compound & method & remark & formation energy (against CH4(g), NH3(g) and H2(g)) [eV] \\
\hline
CHNH/Ru(10-15) & r²SCAN+rVV10//rev-vdW-DF2 & the same calculation in rev-vdW-DF2 missed its lab check & 0.32 \\